DFT results

Task: estimate the r2SCAN meta-GGA result for an O atom (bonded to 1 In and 2 Ga; 2.63 Å from the defect) at an O vacancy (charge 0; the missing O was bonded to 1 In, 2 Ga and 1 Zn; nearest metals Ga at 1.6 Å, In at 2.1 Å, Ga at 2.2 Å, Zn at 2.5 Å and Ga at 2.9 Å) in amorphous InGaZnO4 of low density (4.75 g/cm³) (remark: such values missed their lab check; a learned potential made the glass).
Answer: ¹⁷O quadrupolar coupling constant C_Q 5.35 MHz and quadrupolar asymmetry parameter η_Q 0.69